Computed values

At the HSE06 + spin-orbit coupling level, Cd1 Cu2 S3 Se1 Sn1 (Cm, No. 8) shows a Seebeck coefficient along the most conductive principal axis at 600 K without doping of -570 uV/K, a Seebeck coefficient along the most conductive principal axis at 900 K without doping of -370 uV/K, a Seebeck coeff. (intrinsic, 2nd most conductive direction, 600 K) of -444 uV/K, a Seebeck coeff. (intrinsic, 2nd most conductive direction, 900 K) of -276 uV/K, an intrinsic thermopower along the third most conductive direction at 600 K of -572 uV/K and an intrinsic thermopower along the third most conductive direction at 900 K of -351 uV/K. At the HSE06 + spin-orbit coupling level, cubic boron arsenide (F4̄3m, No. 216) shows a thermoelectric power of the undoped crystal at 900 K of -89 uV/K.